First-principles data

Calculations on WCr5 (space group C2/m) with r2SCAN yield a formation energy per atom of 0.27 eV per atom.
With SCAN+rVV10, we obtain for Co11Si5 (space group Pm-3m) (remark: doubtful: it includes the strain energy of another functional's geometry) a formation energy per atom of -0.38 eV per atom.